Relaxed structures from a DFT study of a free-standing (111) film of 5 cation layers cut from monoclinic (P21/c) HfO2; with 4 × (O replaced by 2 F) on each face per 49 Å² cell

They can include metastable forms, forms that only their symmetry keeps from distorting, and reference structures, such as a clean host or a free molecule. Many lattices were held, and may come from another functional. Learned potentials proposed many of the starting structures, and made any amorphous part.

A film (16 F, 20 Hf and 32 O atoms), relaxed in r2SCAN+rVV10:
68
Lattice="7.2621 0 0 -3.1046 6.6914 0 0 0 29.1" pbc="T T F"
F 4.73 0.751 6.996
F 1.701 1.918 7.054
F 3.91 4.365 7.352
F -0.997 5.864 7.721
F -0.936 2.786 8.106
F 1.563 5.191 8.114
F -0.144 0.348 8.299
Hf 1.717 1.008 8.713
F 3.615 2.109 8.741
Hf 5.122 0.624 8.852
Hf -0.249 4.405 9.001
Hf 3.231 4.175 9.114
O 1.361 3.074 9.46
O 5.155 4.439 9.774
O 0.15 6.591 9.763
O 2.812 5.855 10.168
O 5.658 1.713 10.507
O 1.099 0.884 10.784
O 3.317 3.219 11.084
O -0.07 4.331 11.164
Hf 5.253 3.393 11.626
Hf 1.404 2.854 11.656
Hf 6.511 0.231 11.82
Hf -0.464 6.407 11.848
O -2.369 5.464 12.289
O 1.483 6.61 12.442
O -0.455 2.192 12.687
O 2.299 1.417 12.952
O 1.868 3.943 13.329
O 4.66 3.221 13.645
O -0.393 5.502 13.801
O 3.46 6.648 14.024
Hf 1.557 5.676 14.374
Hf -2.299 5.2 14.487
Hf 2.799 2.508 14.614
Hf 6.204 2.032 14.727
O 4.301 1.06 15.076
O 0.892 2.206 15.299
O 3.101 4.487 15.455
O -1.368 3.765 15.771
O -1.8 6.291 16.149
O 0.954 5.516 16.413
O 6.278 1.098 16.659
O 2.868 2.244 16.812
Hf 4.355 0.785 17.281
Hf 0.962 1.301 17.253
Hf -0.904 4.854 17.445
Hf 2.508 4.315 17.474
O 0.57 3.377 17.936
O 4.444 4.489 18.016
O 2.504 0.132 18.317
O 2.104 5.995 18.593
O 4.948 1.853 18.932
O 0.349 1.118 19.338
O 2.606 3.269 19.326
O -0.862 4.634 19.641
Hf 4.53 3.532 19.987
Hf 0.748 3.302 20.099
Hf 5.743 0.392 20.249
Hf 1.886 0.008 20.389
F 4.146 5.599 20.359
F 3.748 0.668 20.802
F -1.064 2.516 20.986
F 1.435 4.921 20.994
F 1.497 1.843 21.38
F 3.852 3.343 21.749
F -1.203 5.79 22.048
F 6.139 0.266 22.104
